Simulation summary

r2SCAN gives tetragonal As2 Ca1 Cs2 Sr1 (No. 115) an εs of 12.2. PET-OMAD-S (machine-learned potential) predicts that tetragonal Ag1 Ga1 Se4 Si1 (No. 82) has a formation energy of -0.42 eV per atom. WC predicts that antifluorite Rb2O (Fm-3m) (remark: doubtful: it includes the strain energy of another functional's geometry) has a formation energy of -0.97 eV per atom. Experiment gives it a formation enthalpy of -330 kJ/mol (antifluorite, 298 K). r2SCAN+D3(BJ)-ATM predicts that Mg2CdZnO4 (Cm) (+1% biaxial strain in the (001) plane) has a computed Eg of 1.90 eV.